- TiNbGaC (P63mc): PBEsol density of states within about 0.2 eV of the Fermi level 0.294 states/eV per atom, shear modulus (Hill average) 113.4 GPa, Young's modulus (Hill average) 279.6 GPa, elastic constant C11 324.0 GPa, elastic constant C12 106.9 GPa, elastic constant C13 106.8 GPa
- 2H-NbS2, +2.4% biaxial strain in (0001), no Poisson relaxation: rVV10 density of states within about 0.2 eV of the Fermi level 1.062 states/eV per atom, energy relative to the unstrained cell 16.10 meV/atom, mean in-plane stress, positive in tension 5.050 GPa
- MnCuZn6 (P4/mmm), (001) in-plane biaxial strain of +2%: WC density of states within about 0.2 eV of the Fermi level 0.312 states/eV per atom, largest spin moment on one atom 3.203 μB
- Ta2WTi (Fm-3m): OFR2 density of states within about 0.2 eV of the Fermi level 1.453 states/eV per atom
- ordered Zr0.5Ti0.5Se2 (P2/m), uniaxial strain ε = -2% along [010]: rVV10 density of states within about 0.2 eV of the Fermi level 0.216 states/eV per atom, energy relative to the unstrained cell 2.905 meV/atom, uniaxial stress, positive in tension -1.938 GPa
- La6Ga2NO (Fm-3m): PBEsol (remark: doubtful) density of states within about 0.2 eV of the Fermi level 0.532 states/eV per atom
- TaWRu4Ir2 (C2/m): MS-PBEl density of states within about 0.2 eV of the Fermi level 0.763 states/eV per atom
- CaLaAuGa (F-43m): r²SCAN density of states within about 0.2 eV of the Fermi level 0.590 states/eV per atom, mean Fermi velocity 5.085 10⁵ m/s